Simulation summary

At the r2SCAN+rVV10 level, the reaction GeH3Cl(g) → GeH3* + Cl* (dissociative adsorption) at neighbouring atoms of two dimers in one row (bare Si and bare Si) on hydrogen-passivated (2×1) reconstruction of the silicon (001) surface, outside the reaction site (surface supercell of 2.36 nm²) shows a transition-state interatomic distance of the Ge–Si bond made in the reaction of 3.23 Å, a transition-state interatomic distance of the Cl–Si bond made in the reaction of 2.26 Å, a R(Ge-Cl) in the transition-state geometry, bond broken of 2.41 Å and a lower limit of the transition-state imaginary frequency of 198 cm⁻¹.